First-principles data

- HfO$_2$ with the tetragonal P42/nmc structure, polar-phase (101) in-plane lattice, ε$_∥$ = -2%, this phase in its lowest-energy epitaxial orientation: r2SCAN+rVV10 effective coordination number of Hf 6.6, mean Hf bond length 2.123 Å, effective coordination number of O 3.3, mean O bond length 2.123 Å